Calculations on a surface Zn atom (bonded to 3 O, and to Zn of the adsorbate; 1.4 Å below the adsorbate-free surface's top heavy atom) beside intact adsorbed ZnEt2 on hydroxylated w-ZnO(0001) with a bridging OH coverage of 5.6 nm⁻² (surface coverage 0.92 nm⁻²) with PBEsol ΔSCF on r2SCAN+rVV10 geometries (remark: its lab check passed, but had no case like this; the slab has an unscreened polarization field; the slab's own field lowers the top's lines by roughly 0.2 eV against the substrate's; its calibration, in a metal, may not carry over; at best metastable, as a reacted form is lower; a bond of the surface opens) yield a Zn 2p3/2 BE (vs. E_vac of the adsorbate-free surface, one-point calibration to experiment) of 1024.58 eV.